Calculations on MgMnBi2S4Cl2 (space group No. 12) with DFT-PBEsol (remark: not the ground state; without LO-TO splitting) yield a highest phonon wavenumber at q = 0 (without LO–TO splitting) of 330 cm^-1.
With DFT-PBEsol, we obtain for BaZnP (space group No. 12) (remark: without LO-TO splitting) a highest phonon wavenumber at q = 0 (without LO–TO splitting) of 289 cm^-1.
With rVV10, we obtain for Sc2Se3 (space group R-3m) (remark: without LO-TO splitting) a highest phonon wavenumber at q = 0 (without LO–TO splitting) of 280 cm^-1.
With PET-OMAD-S (machine-learned potential), we obtain for CuAu2Te4 (space group C2/m) (remark: without LO-TO splitting) a highest phonon wavenumber at q = 0 (without LO–TO splitting) of 165 cm^-1.
With DFT-PBEsol, we obtain for TaRh2Al (space group P4/mmm) (remark: without LO-TO splitting) a highest phonon wavenumber at q = 0 (without LO–TO splitting) of 339 cm^-1.
Calculations on Ti5RuFe4 (space group No. 123) with DFT (r2SCAN) (remark: without LO-TO splitting) yield a highest phonon wavenumber at q = 0 (without LO–TO splitting) of 394 cm^-1.
Calculations on Sc4PtAu2Zn (space group No. 166) with PET-OMat-S (machine-learned potential) (remark: without LO-TO splitting) yield a highest phonon wavenumber at q = 0 (without LO–TO splitting) of 225 cm^-1.
With PET-OMat-S (machine-learned potential), we obtain for Ni3Cu4 (space group No. 12) (remark: without LO-TO splitting) a highest phonon wavenumber at q = 0 (without LO–TO splitting) of 278 cm^-1.
Calculations on HfTi4N5 (space group No. 139) with MACE-MPA-0 (machine-learned potential) (remark: without LO-TO splitting) yield a highest phonon wavenumber at q = 0 (without LO–TO splitting) of 564 cm^-1.
Calculations on TiIr2 (space group No. 65) with PET-MAD-S 1.6 (machine-learned potential) (remark: without LO-TO splitting) yield a highest phonon wavenumber at q = 0 (without LO–TO splitting) of 335 cm^-1.
Calculations on Co3Al4 (space group No. 166) with PET-OMat-S (machine-learned potential) (remark: without LO-TO splitting) yield a highest phonon wavenumber at q = 0 (without LO–TO splitting) of 367 cm^-1.
Calculations on In3Al2N4As (space group No. 160) with PET-MAD-S 1.6 (machine-learned potential) (remark: without LO-TO splitting) yield a highest phonon wavenumber at q = 0 (without LO–TO splitting) of 760 cm^-1.